Computed values

Crystal; Space group; Case; Functional; Work function [eV]
(100)-oriented Rh5ScY4 surface; P4/mmm, no. 123; 4 Rh (out of 5 Rh) termination above Y4Sc; r²SCAN; 3.86
(011)-oriented MoWZr surface; Imma, no. 74; WMo2 termination above Zr; r²SCAN; 4.73
DyCr6Ge6; Amm2; (100) surface, ending in Ge over 3 Cr; r²SCAN; 4.95
(10-10)-oriented AlGaPt4Sc2 surface; P-3m1, no. 164; a half layer of GaAl termination above ScPt2; r²SCAN; 4.01
(110)-oriented NbHf3O surface; Pm-3m, no. 221; HfNbO termination above 2 Hf; r²SCAN; 3.13
(001)-oriented Sn2Pt2Ba surface; P21/m, no. 11; a half layer of Ba termination above Sn; r²SCAN; 1.93
SrRhSb; P21/c; (100) surface, ending in Sr over Sb; r2SCAN+rVV10; 2.89
ScCuAu; I4mm; (001) surface, ending in Au over Sc; r²SCAN; 4.84
(110)-oriented BiLa surface; Fm-3m, no. 225; BiLa termination above BiLa; r2SCAN+rVV10; 3.58
LaNiCuSi2; P4/nmm; (001) surface, ending in La over Si; r²SCAN; 2.28
(10-10)-oriented PtMg3 surface; P63/mmc, no. 194; a half layer of Mg termination above Mg2Pt; r²SCAN; 3.37
(100)-oriented η-Cr3Nb3C surface; -; a half layer of Cr2C2 termination above 2 Cr; r²SCAN; 4.45
Y2Rh3Ge; R-3m; (10-11) surface, ending in Rh over Y; r²SCAN; 3.49
(10-11)-oriented Ti10Si7 surface; P-31m, no. 162; Ti termination above Si; r²SCAN; 3.72
GdFe2Si2; I4/mmm; (101) surface, ending in half a plane of Gd over Fe; r²SCAN; 3.05
HfTe3; P21/m; (100) surface, ending in Te over Hf; r2SCAN+rVV10; 4.59
(110)-oriented AlFe surface; P4/mmm, no. 123; AlFe termination above AlFe; r²SCAN; 4.58
(001)-oriented Al2NiFe surface; P4/mmm, no. 123; 2 Al termination above FeNi; r²SCAN; 3.51
Cu2GeS3; Imm2; (011) surface, ending in half a plane of Cu over S and Cu; r²SCAN; 4.34
(111)-oriented Ir5Ca2B4 surface; Fmmm, no. 69; Ir termination above Ca; r²SCAN; 4.05
(110)-oriented Ni4ZrAs2 surface; P42/mnm, no. 136; a half layer of Ni termination above Ni2As; r²SCAN; 4.57
(101)-oriented PdSrGe2Si surface; I4mm, no. 107; Sr termination above Ge; r²SCAN; 2.26
TaRhP; Pnma; (210) surface, ending in P over Ta; r²SCAN; 4.48
(20-1)-oriented NbGa4O8 surface; C2/m, no. 12; O termination above Ga; r²SCAN; 5.35